Computed values

c-trizirconium tetranitride in I-43d, Ca_i by r2SCAN (remark: may include the filling of a band) => voltage for inserting one calcium atom 0.18 V